DFT results

At the LDA level, Hf4C3N (Pm-3m) shows a mean density of states in a window of roughly ±0.4 eV centred on EF of 0.177 states/eV per atom and a mixing enthalpy with respect to Fm3̄m HfN and Fm3̄m HfC of -51.95 meV/atom. According to r2SCAN, PtPdGeSi (Pmc21) has a mean density of states in a window of roughly ±0.4 eV centred on EF of 0.267 states/eV per atom. According to SCAN, W at the Mo position (site 1 of 3) in TiMoN₂ (P6̄) (substituted fraction x = 1/9) (remark: doubtful) has a mean density of states in a window of roughly ±0.4 eV centred on EF of 0.202 states/eV per atom. According to r2SCAN, P substituting for O in α-Fe2O3 (R-3c) (8.33% P) has a mean density of states in a window of roughly ±0.4 eV centred on EF of 0.344 states/eV per atom, a spin polarisation in the vicinity of the Fermi level of -58.52 %, a net μ_spin per cell of 30.9 μB and a maximum site-projected spin moment of 4.117 μB. According to PBE+D3(BJ), TaMoSe3Te (P3m1) (remark: doubtful) has a mean density of states in a window of roughly ±0.4 eV centred on EF of 0.463 states/eV per atom. At the PBE level, C at the B position in ScCo₃B₂ (P6/mmm) (8.33% C-doped) shows a mean density of states in a window of roughly ±0.4 eV centred on EF of 0.551 states/eV per atom. At the PBE+D4 level, the hcp Zn(0001) surface (P6₃/mmc) (10.2 Å thick layer) (remark: doubtful) shows a mean density of states in a window of roughly ±0.4 eV centred on EF of 0.200 states/eV per atom. At the r2SCAN level, AlIn3 (Pm-3m) shows a mean density of states in a window of roughly ±0.4 eV centred on EF of 0.442 states/eV per atom. At the rev-vdW-DF2 level, a neutral Ta-on-Mo antisite in MoTaS₄ (P6̄m2) (24 atoms per supercell) shows a mean density of states in a window of roughly ±0.4 eV centred on EF of 0.454 states/eV per atom. At the PBEsol level, Zn at the Ag position (site 4 of 5) in Li₃Ag₅ (P3m1) (20% Zn-doped) shows a mean density of states in a window of roughly ±0.4 eV centred on EF of 0.323 states/eV per atom. According to PBE+D3(BJ), MoTaSe2S2 (P-6m2) (remark: doubtful: the average over energy may be far from the value at the Fermi level itself, and can even change the other way) has a mean density of states in a window of roughly ±0.4 eV centred on EF of 0.359 states/eV per atom. At the PBEsol level, CaCuP (P6₃/mmc) (remark: doubtful) shows a mean density of states in a window of roughly ±0.4 eV centred on EF of 0.133 states/eV per atom. According to PBEsol, a neutral Ti-site vacancy (site 2 of 2) in HfTi₃Si₈ (C222) (36 atoms per supercell) has a mean density of states in a window of roughly ±0.4 eV centred on EF of 0.398 states/eV per atom. At the LDA level, Cd2SnSSe2 (P3m1) (remark: doubtful) shows a mean density of states in a window of roughly ±0.4 eV centred on EF of 0.087 states/eV per atom. According to LDA (VWN), LiPdGa₂ (Fm3̄m) has a mean density of states in a window of roughly ±0.4 eV centred on EF of 0.236 states/eV per atom. At the GFN1-xTB (tight binding) level, Si3C (P3m1) shows a mean density of states in a window of roughly ±0.4 eV centred on EF of 0.113 states/eV per atom. According to WC, Pd (remark: doubtful) has a mean density of states in a window of roughly ±0.4 eV centred on EF of 1.620 states/eV per atom. At the PBE+D3(BJ) level, TaNbS₂Te₂ (P6̄m2) (remark: doubtful) shows a mean density of states in a window of roughly ±0.4 eV centred on EF of 0.803 states/eV per atom. According to PBEsol, a neutral Br vacancy in NaYAsBr (P4/mmm) (32-atom cell) has a mean density of states in a window of roughly ±0.4 eV centred on EF of 0.135 states/eV per atom. At the r²SCAN+D3(BJ) level, a neutral Al-on-Na antisite in NaAlTe₂ (Amm2) (36 atoms per supercell) shows a mean density of states in a window of roughly ±0.4 eV centred on EF of 0.263 states/eV per atom. According to PBE, a neutral Na-site vacancy (site 2 of 2) in Na₂Au₂PbGe (Cm) (24 atoms per supercell) has a mean density of states in a window of roughly ±0.4 eV centred on EF of 0.332 states/eV per atom. At the PBEsol level, Mo at the Ta position in TaNb₂N₃ (P6̄m2) (substituted fraction x = 1/4) shows a mean density of states in a window of roughly ±0.4 eV centred on EF of 0.107 states/eV per atom. According to PBE, VMnAlC (P-6m2) has a mean density of states in a window of roughly ±0.4 eV centred on EF of 0.736 states/eV per atom, a spin polarisation in the vicinity of the Fermi level of 4.22 % and a maximum site-projected spin moment of 1.308 μB. At the PBEsol level, Sc2PtCdZn2 (Amm2) shows a mean density of states in a window of roughly ±0.4 eV centred on EF of 0.746 states/eV per atom.